- Ti4WRu3 (space group P4/mmm, tetragonal), (110) face, 6.5 Å film: hybrid DFT (HSE06) calculated electronic band gap 0.00 eV
- Ti2Cr (space group I4/mmm), (101) surface, 11.6 Å film: DFT (LDA) electronic density of states near the Fermi level (within about 0.2 eV) 1.693 states/eV per atom
- MnPdCoNi5 (space group Amm2, orthorhombic): PET-OMat-S (machine-learned potential) bulk modulus 182 GPa
- Ba4N2HBr (space group R-3m), (11-20) surface, 6.0 Å film: PET-OMAD-S (machine-learned potential) γ_surf 0.54 J m⁻²